Q: What does r2SCAN give for the neutral V_Na defect (site 2 of 2) in Na3InCl6 (P-31c) (40-atom supercell, referenced to the pure elements)?
A: The ΔE_f is 5.50 eV.

Q: What does r2SCAN+D3(BJ) give for CdIn15Se16 (P3m1) (remark: doubtful: the moment doesn't fit the electron count, so bands are partly filled on this k-mesh)?
A: The maximum spin magnetic moment on a single atom is 0.039 μB.

Q: What does LDA give for La2IrPd (110) (Fm-3m) (film thickness 10.1 Å) (remark: doubtful)?
A: The DOS near E_F (about ±0.2 eV) is 0.603 states/eV per atom.

Task: estimate the HSE06 result for the Re_Ni defect in BaNiO3 (P6_3mc) (1 out of 6).
Answer: net magnetic moment of the simulation cell (spin only) 3 μB and maximum spin magnetic moment on a single atom 1.534 μB

Task: estimate the PBEsol result for Sr3Au2SnPb3 (Cm).
Answer: ΔH_f -0.55 eV atom⁻¹

Task: estimate the HISS result for Rb2NaMnH6 (11-20) (P-3m1) (film thickness 11.9 Å) (remark: doubtful: the result may have an error that comes from the set-up or the analysis).
Answer: maximum spin magnetic moment on a single atom 1.764 μB

Task: estimate the r2SCAN+D3(BJ) result for the (010) surface of GaAlAsSb (Cm) (10.6 Å film) (remark: doubtful).
Answer: DOS near E_F (about ±0.2 eV) 0.335 states/eV per atom

Q: What does r2SCAN give for Sn substituting for V in D022 VPt3 (I4/mmm) (1 in 9) (remark: doubtful: two programs disagree under PBEsol)?
A: The net magnetic moment of the simulation cell (spin only) is 7.623 μB.

Task: estimate the HSE06 result for the (100) surface of LiMgCl2Br (P21/m) (12.5 Å film).
Answer: computed band gap 5.92 eV

Q: What does PBEsol give for a (100) film of Zn2Ge3O8 (slab thickness of about 10 Å, indexed in the ordered cell, Zn atoms nearest the surface replaced with Mg)?
A: The IP is 5.31 eV.

Q: What does HSEsol give for AuSn4Sb3 (Pmn2_1)?
A: The DOS near E_F (about ±0.4 eV) is 0.099 states/eV per atom.

Task: estimate the PBEsol result for IrPtNi2Si4 (Pm).
Answer: ΔH_f -0.66 eV atom⁻¹

Task: estimate the PET-OMat-S (machine-learned potential) result for ScSbSe (P4/nmm).
Answer: volume 24.3 Å³ per atom

Task: estimate the HISS result for the (11-20) surface of Cd2HgSSe2 (P3m1) (8.5 Å film).
Answer: computed band gap 2.27 eV

Task: estimate the PBEsol result for the Pt_Pd defect in 1T-PdSe2 (1 out of 9) (remark: doubtful: it includes the strain energy of another functional's geometry).
Answer: energy of substitution -0.24 eV

Task: estimate the HSE03 result for Zr2Co2Au (100) (P4/mbm) (film thickness 3.4 Å).
Answer: E_vac − E_F 3.91 eV

Task: estimate the PBEsol result for Cs2TcBr6 (Fm-3m).
Answer: volume 32.0 Å³ per atom

Task: estimate the PBEsol result for Ta6W5Al (Immm).
Answer: DOS near E_F (about ±0.4 eV) 0.664 states/eV per atom, arithmetic mean of the Voigt and Reuss shear moduli 97.39 GPa, Young's modulus (Voigt–Reuss–Hill average) 258.0 GPa, ν_H 0.324, v_L (polycrystal) 4.693 km s⁻¹ and isotropic aggregate V_S 2.393 km s⁻¹

Q: What does HSE06 give for Nb2CoAl3 (10-10) (P6_3/mmc) (film thickness 13.3 Å)?
A: The computed band gap is 0.00 eV.

Task: estimate the vdW-DF-C09 result for the (010) surface of BaCoTaO5 (C2/c) (9.5 Å film).
Answer: magnetic moment per atom 0.50 μB per atom

Task: estimate the r2SCAN+D3(BJ)+SOC result for the Ir_Pt defect in Cr3Si-type Ti3Pt (1 out of 8).
Answer: DOS near E_F (about ±0.4 eV) 1.145 states/eV per atom

Task: estimate the PBEsol result for Au2ZnAgPd4In4 (Cm).
Answer: ΔH_f -0.33 eV atom⁻¹

Task: estimate the r2SCAN result for Ti3RhZn2 (P4mm).
Answer: ΔH_f -0.42 eV atom⁻¹

Q: What does PET-OMAD-S (machine-learned potential) give for SrInSnH (P3m1)?
A: The volume is 23.7 Å³ per atom.

Task: estimate the PBEsol result for Ba2Mg6In (100) (C2/m) (film thickness 5.3 Å).
Answer: E_vac − E_F 2.84 eV

Task: estimate the HSE06 result for the neutral V_Sr defect (16-fold site) in Sr5Al6 (P-6m2) (Al-rich case, periodic cell with 33 atoms) (remark: doubtful: it includes the strain energy of another functional's geometry).
Answer: ΔE_f 0.97 eV

Task: estimate the BLYP result for ordered Hf0.5Zr0.5NbSn (100) (I4mm) (film thickness 8.0 Å) (remark: doubtful: it includes the strain energy of another functional's geometry).
Answer: surface energy per unit area 1.44 J/m²

Q: What does SevenNet-0 (machine-learned potential) give for the In_Ga defect (next to 2 Ga and 1 Zn) in Y3Zn2Ga4 (C2/m) (1 out of 12)?
A: The energy of substitution is 0.42 eV.

Q: What does LDA give for Ir2NiO6 (100) (P4_2/mnm) (film thickness 6.6 Å)?
A: The DOS near E_F (about ±0.2 eV) is 0.822 states/eV per atom, the spin polarisation near the Fermi level is -12.95 % and the maximum spin magnetic moment on a single atom is 0.719 μB.

Q: What does HSE06 give for a (10-10) film of Rb2NaRhBr6 (slab thickness of about 13 Å, indexed in the ordered cell, Rb atoms nearest the surface replaced with Cs)?
A: The electron affinity (EA) is 3.04 eV.

Task: estimate the r2SCAN+rVV10 result for Mg3Se2Te (010) (Cc) (film thickness 13.0 Å).
Answer: electron affinity (EA) 3.28 eV

Q: What does PET-OMat-S (machine-learned potential) give for YbAu2 (110) (I4/mmm) (film thickness 7.8 Å)?
A: The surface energy per unit area is 0.83 J/m².